## TaNbCN [P3m1]
DFT (PBEsol) results
density of states N(E) averaged over approximately E$_{F}$ ± 0.4 eV: 0.488 states/eV per atom

## Cs2SnI6 [Fm-3m], -2% uniaxial strain along [001]
PBE+D3(BJ) results
remark: without LO-TO splitting
highest optical phonon frequency at Γ: 152 cm^-1